DFT results

indium gallium aluminum nitride In₃GaAl₄N₈ in P4̄, #81, neutral N vacancy (next to 2 Al, 1 Ga and 1 In), 32-atom supercell / HSE06 / calculated largest gap near EF: 2.326 eV / calculated ε(lowest unoccupied) − ε(highest occupied): 0.000 eV
LaLiIn₅ intermetallic in P4/mmm, #123 / HSE06 / calculated Eg: 0.00 eV